Simulation summary

| Crystal | Symmetry | Theory | Result |
|---|---|---|---|
| Mn6NiPdN2 | P4/mmm | r2SCAN | shear modulus 80.2 GPa; Young's modulus 201 GPa; Poisson's coefficient ν 0.25; crystallographic density D_x 7.15 g/cm³; B 136 GPa; universal anisotropic index 0.16 |
| strontium calcium uranium nitride Sr2CaUN4 | P2/m | r2SCAN | electron effective mass m_n* (density of states) 7.8 m0; effective DOS N_c (T = 300 K) 5.5e+20 cm^-3; splitting between the lowest and second-lowest conduction bands 0.09 eV; effective mass of holes 1.2 m0; hole density-of-states effective mass 1.3 m0; effective density of states for holes at T = 300 K 3.6e+19 cm^-3 |
| sodium yttrium neptunium selenide Na4Y3NpSe8 | R-3m | r2SCAN+rVV10 | largest sphere-integrated spin magnetic moment 3.69 μ_B |
| cesium magnesium sulfide Cs2MgS2 | Ibam | r2SCAN+rVV10 shifted to the HSE06 gap | E_onset (direct absorption, α = 1/μm) 4.29 eV; computed absorption onset energy minus bandgap 0.44 eV; E_onset (direct absorption, α = 10/μm) 4.93 eV; α_direct at λ = 589 nm 0.00 per μm; ideal solar cell efficiency η (thickness L = 0.5 μm, direct absorption) 0.0 % |
| Y2Pt6Si | C2/m | r2SCAN | plasma energy ħω_p 3.70 eV; RMS Fermi velocity 5.27 ×10⁵ m/s; ρ_0 × λ 20.3 ×10⁻¹⁶ Ω m²; smallest principal plasma frequency 3.43 eV; largest intraband plasma frequency 4.10 eV; resistivity × MFP along the best axis 16.6 ×10⁻¹⁶ Ω m² |
| intermetallic Ga5Al | Cmmm | r2SCAN | main component V_zz of the EFG tensor at Al 0.69 ×10²¹ V/m²; quadrupole asymmetry parameter for aluminum 0.41; Al quadrupolar coupling constant C_Q (absolute value) 2.46 MHz; highest-frequency Al NQR line 0.714 MHz |
| Sr2YNi2GaO7 | Ima2 | r2SCAN+U | electron effective mass m_n* (density of states) 1.1 m0; effective DOS N_c (T = 300 K) 2.9e+19 cm^-3; energy separation to the next conduction band of the same spin 0.00 eV; effective mass of holes 1.1 m0; hole density-of-states effective mass 3.5 m0; effective density of states for holes at T = 300 K 1.7e+20 cm^-3 |
| intermetallic NiPdPtSn | P4/nmm | r2SCAN | ρ × λ (worst axis) 14.0 ×10⁻¹⁶ Ω m² |